DFT results

We ran B3LYP-D4/C-PCM with no outer waters on aqueous [FeI2(H2O)4]⁺ (octahedral, sextet) and found that its shortest Fe–I bond length is 2.630 angstrom, its greatest distance from Fe to a bonded I atom is 2.667 angstrom, its distance from Fe to the nearest coordinated water oxygen is 2.106 angstrom and its longest Fe–O(H2O) bond is 2.187 angstrom.